Task: estimate the ωB97X-D3(BJ) result for the pre-reactive complex for gas-phase ligand exchange between MoH₂Cl₂ and AlH₃ to form MoH₃Cl and AlH₂Cl (2S+1 = 3).
Answer: S_rel (298 K, 1 bar, separated reactants as zero) -138.5 J/(mol K), r(Mo–Al) for the extra bond linking the two reactants 2.69 angstrom, Mayer bond order for the additional inter-reactant Mo-Al bond 0.53, r(H–Al) for the extra bond linking the two reactants 1.77 angstrom, Mayer bond order for the additional inter-reactant H-Al bond 0.38 and Hirshfeld charge of the first reactant fragment -0.01 e

Q: What does r2SCAN ΔSCF on r2SCAN+rVV10 geometries give for a surface Al atom (bonded to 3 O, H and Cl; 1.9 Å below the adsorbate-free surface's top heavy atom) beside the adsorbed product of the step O-H* + SiH2(NEt2)2 → O-SiH2(NEt2)* + HNEt2 on chlorinated α-Al2O3(0001), with 5.1 terminal Cl and 5.1 bridging OH per nm² (coverage 0.73 per nm²) (remark: its lab check passed, but had no case like this; its calibration, in a metal, may not carry over; the product may have lower forms)?
A: The EB(Al 2p3/2) (adsorbate-free surface E_vac = 0, calibrated to one experimental line) is 81.46 eV.

Q: What does HSE give for an oxygen–silicon divacancy (V_O–V_Si) in zircon (ZrSiO₄) (charge -3, spin 1/2, about Cs symmetry, nucleus: Zr with 7 O at 2.00 to 2.36 Å, 3.71 Å from the atom with the most spin) (remark: hardly checked against measurements for such a metal; much of the isotropic part may be the PAW potential's error; the isotropic part is numerically unsure by about 3 MHz; the orbital term is left out, and may be large; the isotropic part lacks core polarization)?
A: The zirconium-91 principal hyperfine coupling (smallest in magnitude) is -12.0 MHz, the intermediate-magnitude principal value of the ⁹¹Zr hyperfine tensor is -17.4 MHz and the ⁹¹Zr principal hyperfine coupling constant of largest magnitude is -37.9 MHz.

Q: What does r²SCAN give for an O atom (bonded to 1 In and 2 Ga; 2.68 Å from the defect) at an O vacancy holding one H (charge -1; as H on metal; the missing O was bonded to 3 In and 1 Zn; nearest metals In at 1.8 Å, In at 2.1 Å, Zn at 2.2 Å, In at 2.3 Å and Ga at 3.2 Å) in amorphous In-Ga-Zn oxide (In:Ga:Zn = 2:1:1) (remark: such values missed their lab check; a learned potential made the glass; it may ionize in a larger cell; metals trap two of the electrons, and in HSE06 such forms are almost never as stable as charge +1)?
A: The C_Q(¹⁷O) is 5.55 MHz and the quadrupolar asymmetry is 0.82.

Q: What does harmonic transition-state theory on rev-vdW-DF2 give for the reaction N2H4* → 2 NH2* on Rh(211) precovered with 1.7 (Cp) per nm² (1.78 nm² cell) (remark: this method missed its lab check on clean surfaces' barriers; the search may have missed a lower arrangement of the layer; any barrier to entering the layer is left out)?
A: The log10 of the probability of reaction per impinging gas molecule at 300 °C, provided the layer does not block it is 0.0.

Task: estimate the HSE06+D3(BJ)//r2SCAN+rVV10 result for a 4-atom Ru cluster on α-cristobalite SiO2(101) with 2.4 OSiMe3 and 2.4 OH per nm² (unreacted with the surface) (remark: the same calculation in r2SCAN+rVV10 missed its lab check; may include a change of the surface itself; an atom lies within the surface; the flat form isn't level).
Answer: energy difference between heaped or upright and flat-lying structures (former minus latter) -0.02 eV

Q: What does r²SCAN give for a carbon interstitial defect (Cᵢ) in Os (space group P6₃/mmc) (energetically preferred site, surrounded by 6 Os, C chemical potential set by diamond) (remark: this method missed its lab check on heats of solution)?
A: The E_sol (no ZPE) is 3.18 eV.

Q: What does r2SCAN on HSE06 geometries give for a lithium-for-gallium substitution complexed with a lithium interstitial defect (Li_Ga–Liᵢ) in wurtzite GaN (charge 0, spin 1/2, about Cs symmetry, nucleus: Ga with 4 N at 1.91 to 1.97 Å and 1 Li at 2.62 Å, 1.97 Å from the atom with the most spin, mean of 2 alike)?
A: The ⁶⁹Ga quadrupole coupling constant is 18.0 MHz and the net spin within the atom's Voronoi cell is -0.005 electrons.